{"formula": "bare Rh(111) surface", "case": "surface Rh atom (bonded to H and 9 Rh, and to B of the adsorbate; 0.1 Å above the adsorbate-free surface's top heavy atom; one of 2 alike) beside reacted B2H6 (split into B2H5 (on Rh) and H (on Rh)), coverage = 1.01/nm2", "xc": "r2SCAN ΔSCF on r2SCAN+rVV10 geometries", "remark": "its lab check passed, but had no case like this; other products may be lower", "Rh 3d5/2 core-level binding energy (CLBE, Fermi-level reference, aligned to one measured peak) [eV]": 307.33, "Rh 3d5/2 relative binding energy (substrate line set to zero) [eV]": 0.11, "Rh 3d5/2 BE shift from the substrate line (initial-state part only) [eV]": -0.14, "final-state (screening) contribution to the Rh 3d5/2 binding energy shift from the substrate line [eV]": 0.25}